Calculated properties

4H-SiC (P63mc), Ca on C's site, 4H polytype, hexagonal (h) C site, charge +3, 1 unpaired electron, Ca relaxed off the site, no free-carrier scattering, averaged over directions | r2SCAN + T-matrix and Boltzmann transport (remark: this method missed its lab check on dopants that give free carriers; the defect's scattering is probably a little low; leaves out scattering by the defect's spin or reorientation; may not be converged in the phonon mesh; rough, as its electronic state depends on the k-points) | lattice thermal conductivity at 300 K (1e17 defects/cm³) 426 W/(m K) | lattice thermal conductivity at 300 K (1e18 defects/cm³) 405 W/(m K) | lattice thermal conductivity at 300 K (1e19 defects/cm³) 304 W/(m K) | lattice thermal conductivity at 300 K (1e20 defects/cm³) 134 W/(m K)
ZnInGaO₄ (No. 160), substitutional Mn impurity at the Zn site (MnZn), ordered host, defect charge +1, spin moment 4 μB per defect, carrier scattering of phonons omitted, direction-averaged | r2SCAN + T-matrix and Boltzmann transport (remark: this method missed its lab check on dopants that give free carriers; the defect's scattering is probably a little low; leaves out scattering by the defect's spin or reorientation; the real, disordered material conducts heat much less well) | lattice thermal conductivity at 300 K (1e17 defects/cm³) 24.0 W/(m K) | lattice thermal conductivity at 300 K (1e18 defects/cm³) 24.0 W/(m K) | lattice thermal conductivity at 300 K (1e19 defects/cm³) 23.7 W/(m K) | lattice thermal conductivity at 300 K (1e20 defects/cm³) 21.8 W/(m K) | lattice thermal conductivity at 300 K (1e21 defects/cm³) 15.1 W/(m K)